## Ba2TaO5 [No. 62]
DFT (r2SCAN) results
incompressibility: 83 GPa

## V3OF11 [No. 1]
r2SCAN+U+rVV10 results
hole effective mass along a direction 20° from [01−1]: 44 mₑ

## SrMg2FeH8 [P-3m1]
DFT (r2SCAN) results
valence-band separation Ev1 − Ev2: 0.05 eV

## Sn2B2O5 [No. 1]
DFT (r2SCAN) results
volume per atom: 13.0 Å³ per atom

## SrPF [No. 63]
hybrid DFT (HSE06) results
calculated bandgap energy: 0.00 eV

## SrLa5N6 [No. 12]
DFT (r2SCAN) results
mean Bader atomic volume of strontium: 17.7 Å3
mean Bader atomic volume of lanthanum: 19.9 Å3
mean Bader atomic volume of nitrogen: 17.4 Å3

## C8H3Cl2CuNO4 [No. 14]
r2SCAN+rVV10 results
N 2p electron count per atom (filled states): 3.7
occupied N 2p band centre relative to the VBM: -3.97 eV
H 1s electron count per atom (filled states): 0.6
occupied H 1s band centre relative to the VBM: -5.46 eV
Cl 3p electron count per atom (filled states): 5.0
occupied Cl 3p band centre relative to the VBM: -3.41 eV

## RbTl2CeI8 [No. 2]
r2SCAN+rVV10 results
magnetization: 0.007 T
Fermi-level spin polarization: 89 %

## Sc5Co2In4 [No. 55]
DFT (r2SCAN) results
C11: 146 GPa
C12: 46.1 GPa
C13: 57.8 GPa
C22: 159 GPa
C23: 50.9 GPa
C33: 129 GPa

## MgCo3Ga2 [No. 123]
DFT (r2SCAN) results
unscreened Drude plasma energy: 3.42 eV
position of the lowest plasmon resonance: 17.23 eV
total solar absorptance of an opaque surface: 46 %
fraction of daylight transmitted by a 10-nm-thick film: 26 %
average interband contribution to Im(ε) in the 800–2500 nm range: 27

## VZn3 [P4/mmm]
DFT (r2SCAN) results
ρλ product along the least favorable axis: 26.1 ×10⁻¹⁶ Ω m²

## Ba4GaSb4 [No. 137]
r2SCAN+rVV10 results
ε′(633 nm): 8.8
imaginary part of the dielectric function at 633 nm: 5.9